Computed values

| Crystal | Case | Theory | Remark | Result |
|---|---|---|---|---|
| wurtzite Al₀.₇₅Sc₀.₂₅N:O with 6.25% anion-site substitution and 2.08% of cation sites vacant for charge compensation | (0001) film at +3% biaxial strain, one quasi-random Al35Sc12N45O3 cell, lowest unconstrained path found for polarization reversal in 48 formula units | r2SCAN+rVV10 | not checked against measurements | ferroelectric switching barrier 52.2 meV per formula unit |
| polar orthorhombic (Pca21) HfO2 with Y on 6.25% of the cation sites and compensating vacancies on 1.56% of the O sites, with the dopants filling adjacent cation planes in turn, normal to the polar phase's c axis | stress-free, Hf30Y2O63 cell, lowest unconstrained path found for polarization reversal in 32 formula units | DFT-LDA | not checked against measurements | ferroelectric switching barrier 49.5 meV per formula unit |
| polar o-ZrO₂ co-doped on the cation sublattice with Mg (6.25%) and W (6.25%) | stress-free, one quasi-random Zr28Mg2W2O64 cell, uniform polarization reversal through the tetragonal structure | r2SCAN meta-GGA | not checked against measurements | ferroelectric switching barrier 29.6 meV per formula unit; E_reversed − E_initial (dopants fixed in place) -1.8 meV per formula unit; ferroelectric polarization Ps along c, half of the total reversal 2P_s 49.8 μC/cm2 |